Q: What does DD-r2SCANH give for the Hf(Mg) defect in zinc-blende MgSe (1 out of 27)?
A: The net magnetic moment of the simulation cell (spin only) is 2 μB and the maximum atom-resolved spin moment is 1.193 μB.

Task: estimate the r²SCAN result for the neutral Fᵢ defect in BaLaNO [Pmc2₁, No. 26] (supercell of 32 atoms) (remark: doubtful).
Answer: net magnetic moment of the simulation cell (spin only) 0.993 μB